DFT results

Within r2SCAN+rVV10, tetragonal Hg3Au2S4 [No. 121] is found to have a net spin moment of 0.00 μB/atom.
tetragonal Li2FeO4 [No. 122] was studied in GGA-PBE, where its volumetric mass density equals 2.67 g/cc, its energy relative to competing phases equals 9 meV atom⁻¹ and its cohesion energy equals 4.42 eV atom⁻¹.
Within HSE, hexagonal La3AgGeS7 [No. 173] is found to have a mean atomic volume of 23.2 Å³ per atom.
orthorhombic La2AlGe2 [No. 71] was studied in GGA-PBEsol, where its mean atomic volume equals 23.7 Å³ per atom.
tetragonal ordered AlAs0.5P0.5 [No. 122] was studied in r²SCAN, where its r2SCAN high-frequency relative permittivity equals 7.76.
Within optB86b-vdW, trigonal BiPt2Te3 [No. 156] is found to have a mean atomic volume of 25.5 Å³ per atom.
CsGaSe2-mC16 [C2/c] was studied in HSEsol, where its calculated Eg (direct) equals 3.55 eV, its volumetric mass density equals 4.46 g/cc and its energy relative to competing phases equals 18 meV atom⁻¹.
cubic CsLaIrO6 [No. 216] was studied in GGA-PBE, where its volumetric mass density equals 5.83 g/cc, its energy relative to competing phases equals 93 meV atom⁻¹, its cohesion energy equals 4.90 eV atom⁻¹ and its density of states at the Fermi level equals 0.61 per eV per atom.